Computed values

1. Ga3AlP4 in I-42m, carriers: electrons: full matrix elements in PBEsol, on HSE06's bands full-matrix-element electron mobility 270 cm²/Vs
2. Mg2HgZnS4 in I-42m, carriers: electrons: full matrix elements in PBEsol, on HSE06's bands full-matrix-element electron mobility 230 cm²/Vs